With rev-vdW-DF2, we obtain for H in a subsurface interstitial site below the mixed Si–Ti terminated (131) face of C54-phase TiSi2 (axes a < b < c, 1.4 H atoms/nm², most stable site up to 2.15 Å deep) (remark: this method missed its lab check on pure metals) an E_abs = E(host + H) − E(host) − ½ E(H2, gas) of 0.41 eV and a ΔE vs. H(ads) of 0.69 eV.
Calculations on an interstitial N atom beneath the Nb(110) surface (1.6 N atoms/nm², most stable site 2.15 to 4.3 Å deep) with RPBE on rescaled rev-vdW-DF2 geometries (remark: the same calculation in rev-vdW-DF2 missed its lab check on pure metals) yield a ΔE_abs for NH3(g) → N(abs) + 3/2 H2(g) (negative if exothermic) of -1.24 eV and a ΔE vs. N(ads) of 0.19 eV.